DFT results

| formula | symmetry | system | method | remark | result |
|---|---|---|---|---|---|
| Co2ZnAl3 | P4/mmm | - | HSEsol | - | net moment 0.22 μB per atom |
| orthorhombic PbGe4 | Imm2, #44 | - | DFT-LDA | - | density of states within about 0.4 eV of the Fermi level 0.116 states/eV per atom |
| Nb5Te4 | I4/m | Y substituting for Nb (7-fold site), 1 in 15 | MACE-MPA-0 (machine-learned potential) | - | substitution energy -0.80 eV |
| monoclinic TiSnSe2Te2 | P2/m, #10 | - | r²SCAN+rVV10 | - | computed band gap 0.00 eV |
| monoclinic Sn2MnTe4 | C2/m, #12 | - | GGA-PBEsol | - | net moment 0.51 μB per atom |
| monoclinic La2Zn3Ga2 | C2/m, #12 | - | GGA-PBEsol | - | volume 20.7 Å³ per atom |
| orthorhombic Ca2LaRh | Cmcm, #63 | - | r2SCAN meta-GGA | - | density of states within about 0.4 eV of the Fermi level 0.727 states/eV per atom |
| Nb3Ru4Cu | I4/mmm | - | r2SCAN meta-GGA | - | density of states within about 0.4 eV of the Fermi level 0.443 states/eV per atom |
| Ni2VP3 | Pmc21 | (010) surface, 8.6 Å film | r2SCAN meta-GGA | - | computed band gap 0.00 eV |
| tetragonal RuAl5 | I4/mcm, #140 | Pt_Ru center, 1 of 8 replaced | rev-vdW-DF2 | doubtful: it includes the strain energy of another functional's geometry | substitution energy -1.08 eV |
| YAlO3 perovskite | - | Pd_Al center, dopant: Pd, 25% | WC | - | net spin moment of the cell 1 μB; largest spin moment on one atom 0.575 μB |
| (001) monoclinic ZrF4 surface | P2_1/c, #14 | 7.7 Å slab | HSE06 hybrid DFT | - | electron affinity 4.63 eV |
| MgSc4C2S | P-6m2 | (11-20) surface, 6.7 Å film | HSE06 hybrid DFT | - | density of states within about 0.2 eV of the Fermi level 0.331 states/eV per atom |
| tetragonal Zr4NiGa | I422, #97 | - | MACE-MPA-0 (machine-learned potential) | - | volume 19.6 Å³ per atom |
| trigonal YAlSi2 | P-3m1, #164 | - | r²SCAN+SOC | - | density of states within about 0.2 eV of the Fermi level 0.271 states/eV per atom |
| hexagonal SrZnOTe | P6_3mc, #186 | neutral V_Sr center, 32-site supercell | r2SCAN meta-GGA | - | computed widest gap near the Fermi level 2.678 eV; computed gap between filled and empty levels 0.000 eV |